- rock salt Al0.75Sc0.25N with C on 2.08% of the anion sites and O on 2.08% of the anion sites, stress-free, one quasi-random Al36Sc12CN46O cell: r2SCAN+rVV10 effective coordination number of C 5.8, average bond length of C 2.088 Å, effective coordination number of O 4.9, average bond length of O 2.098 Å